First-principles data

| Compound | Symmetry | System | Method | Remark | Result |
|---|---|---|---|---|---|
| beta-Si3N4 | P63/m | vacancy of Si, net spin 1 μB at charge -1 and 0 μB at charge -2 | HISS + one-dimensional multiphonon theory with HSE06 coupling | from an extrapolated curve; other routes probably dominate; such values missed their lab check badly, and real capture can be far faster | σ_p (direct multiphonon, 300 K, q = -2) 2.1e-15 cm² |
| free-standing (011) slab of monoclinic (P21/c) Hf0.5Zr0.5O2 with 8 cation layers | - | Hf and Zr in alternate planes, with 5 H2O taken up on each face per 38 Å² cell | r²SCAN+rVV10 | not checked against measurements | mean cation–O bond length for 3-coordinate O at the surface 2.09 Å; ⟨q_Bader⟩ of surface O_3c -1.31 e; average M–OH bond length for surface OH coordinated to 1 cation 2.10 Å; average Bader charge of surface OH bonded to 1 cation -0.68 e; ⟨M–OH⟩ bond length for surface OH shared by 2 metal centers 2.12 Å; average Bader charge per surface OH group with 2 cation neighbors -0.68 e |
| the reaction Ti(N(CH3)2)2* → Ti(CH3NCH2)(N(CH3)2)* + H* on Al-terminated Al3Ti(110) | - | - | harmonic transition-state theory on RPBE//rev-vdW-DF2 | the barrier may be too low, as DFT didn't follow the whole path | base-10 logarithm of the forward reaction rate constant in s⁻¹ at 200 °C 7.6; base-10 logarithm of the forward reaction rate constant in s⁻¹ at 300 °C 8.5; base-10 logarithm of the forward reaction rate constant in s⁻¹ at 400 °C 9.0 |
| elementary step Si(CH3)2(OH)* + * → Si(CH3)2* + OH* on Mo(110) | - | - | harmonic transition-state theory on rev-vdW-DF2 | this method missed its lab check on barriers | base-10 logarithm of the forward reaction rate constant in s⁻¹ at 200 °C 8.6; base-10 logarithm of the forward reaction rate constant in s⁻¹ at 300 °C 9.5; base-10 logarithm of the forward reaction rate constant in s⁻¹ at 400 °C 10.1; lg(k_rev/s⁻¹) at 300 °C, site-normalised, unit coverages 7.3 |
| atomic H adsorbed on Si(100)-(2×1), with one H on each dimer atom | - | coverage 0.85 per nm² | r²SCAN+rVV10 | a bond of the surface opens | shortest adsorbate–surface H–Si distance 1.50 Å |
| amorphous HfO2 on amorphous Al2O3 | - | model's only Al atom bonded to six O in the amorphous Al2O3 in a stack | PBEsol on HSE06 geometries | atoms' shifts narrowly missed their lab check; one small model of the interface; the frozen core made Al's shifts 12% off in test molecules | Al 2p initial-state CLS with respect to the average line position in the a-Al2O3 interior -0.14 eV |
| C–O bond scission of adsorbed CO to C* and O* on Ir(211) | - | - | optB88-vdW//rev-vdW-DF2 | not checked against measurements | reaction energy for separately adsorbed reactants and products 0.83 eV |
| one Ne atom on free-standing monolayer h-BN with a triangular nine-atom hole (six B and three N) whose 9 rim atoms each carry one H | - | at the transition state for passing through | r²SCAN+rVV10 | - | largest sheet-atom displacement 0.11 Å; distortion energy of the sheet 0.01 eV; net spin magnetic moment μ_s 0.00 μ_B |